crystal & symmetry & case & method & shortest interatomic distance to Cr at the core in charge state +1 [angstrom] & q_Löwdin(Cr) at the dislocation core, defect charge q = +1 [e] & Hirshfeld moment on the Cr atom at the dislocation core (q = +1) [μ_B] & distance of the lowest-energy site from the dislocation core centre, charge state +1 [angstrom] & excess Voronoi volume of its most stable site in the clean dislocation core, for charge state +1 [%] \\
\hline
Si & Fd-3m & interstitial Cr at the Frank partial of interstitial type, Burgers vector 1/3⟨111⟩, line along ⟨110⟩, fault plane (111), core structure: 5/7 ring, with every atom fourfold, one defect per 15.4 Å of line & DFT-r2SCAN & 2.55 & 0.78 & 3.82 & 2.3 & 0.8 \\